Simulation summary

## amorphous HfO2 film surface with an areal OH density of 6.7/nm², (cyclopentadienyl)indium adsorbed on a full inhibitor layer of (dimethylamino)trimethylsilane (bound by SiMe3(NMe2) + H* → SiC3H9* + C2H7N; 2.5 per nm²), 1.19 nm² cell
transition-state theory on ωB97M-V//r2SCAN+rVV10 results
remark: not checked against measurements; one patch of a glass that a learned potential made; with estimated vibrations
molecular desorption activation energy from the local Arrhenius slope at 250 °C: 0.66 eV
common logarithm of k_des in s⁻¹ for the molecularly adsorbed species leaving intact at 150 °C: 8.3
common logarithm of k_des in s⁻¹ for the molecularly adsorbed species leaving intact at 250 °C: 9.8
common logarithm of k_des in s⁻¹ for the molecularly adsorbed species leaving intact at 350 °C: 10.8